With DFT (LDA), we obtain for CsRbMg2Cl6 (#187) (remark: doubtful: it includes the strain energy of another functional's geometry) an energy of mixing ΔE_mix (reference states: CsMgCl3 and RbMgCl3, both in space group P63/mmc) of 1.844 meV/atom.